Simulation summary

When an ordered monolayer of the alkyne C12H5F17 (R-C≡CH → RCC* + ½ H2, R = 1H,1H,2H,2H-perfluorodecyl) on bare Al(111) surface (coverage 2.9 molecules nm⁻², 1 per surface cell) is calculated with rev-vdW-DF2 (remark: not checked against measurements), the work function of the uncoated surface is 4.24 eV.
We ran optB88-vdW on rev-vdW-DF2 geometries on an ordered monolayer of the carboxylic acid C12H25NO2 (R-COOH → RCOO* + ½ H2, R = 11-aminoundecyl) on bare Ir(111) surface (coverage 4.49 molecules nm⁻², 2 per surface cell) (remark: not checked against measurements; noisy by about 0.05 eV) and found that its work function of the uncoated surface is 5.77 eV.